Fe6Al2C in P4/mmm | r2SCAN meta-GGA | ΔE_f: -0.1 eV atom⁻¹
Cs2PoO3 in P-3 | r²SCAN+rVV10 | mean Bader basin volume V_Bader of Cs: 35.0 Å^3 | mean Bader basin volume V_Bader of Po: 27.5 Å^3 | mean Bader basin volume V_Bader of O: 19.2 Å^3
Ni2PdCu6 in P-6m2 | r2SCAN meta-GGA | intensity reflection coefficient at 450 nm: 58 % | intensity reflection coefficient at 550 nm: 65 % | intensity reflection coefficient at 633 nm: 69 % | intensity reflection coefficient at 650 nm: 70 %
GdScO3 in Pnma | r2SCAN meta-GGA | mean Bader basin volume V_Bader of Gd: 14.4 Å^3 | mean Bader basin volume V_Bader of Sc: 8.1 Å^3 | mean Bader basin volume V_Bader of O: 13.3 Å^3
Fe3CoP4 in Pm | r2SCAN meta-GGA | shear elastic modulus: 142 GPa | Young modulus: 340 GPa | ν: 0.20 | density: 6.45 g/cm³ | K: 185 GPa | universal anisotropy index (5G_V/G_R + K_V/K_R − 6): 0.15
Y(CN2)F in Cmcm | r2SCAN meta-GGA | 4d orbital population per Y atom (occupied states): 1.1 | centre of gravity of the occupied Y 4d states with respect to the top of the valence band: -4.28 eV | 2p orbital population per C atom (occupied states): 1.9 | centre of gravity of the occupied C 2p states with respect to the top of the valence band: -5.09 eV | 2p orbital population per N atom (occupied states): 3.9 | centre of gravity of the occupied N 2p states with respect to the top of the valence band: -3.45 eV
Rb2WO2F4 in C2/m | r2SCAN meta-GGA | V/N: 17 Å^3/atom
Sr3Zn2Al4 in C2/m | r2SCAN meta-GGA | 3d orbital population per Zn atom (occupied states): 10 | occupied Zn 3d band centre relative to E_F: -7.16 eV | 3p orbital population per Al atom (occupied states): 2.9 | occupied Al 3p band centre relative to E_F: -1.70 eV
Ac2FeRhO6 in P21/c | r²SCAN+U | m_e* (13° from a*): 1.6 mₑ | conduction-band effective mass along b: 2.0 mₑ | effective mass m_n* for electrons 13° away from the c axis: 2.3 mₑ
CuScZrSe4 in Imma | r2SCAN meta-GGA | V/N: 23 Å^3/atom
CoPd7 in Fm-3m | r2SCAN meta-GGA | bulk modulus B_0: 182 GPa
Cs2AgEuCl6 in Fm-3m | r²SCAN+rVV10 | V/N: 30 Å^3/atom